Simulation summary

GePb3C3Sn in Pm, under biaxial strain of +2% in the (100) plane / DFT-PBE / cell volume per atom: 22.7 Å^3/atom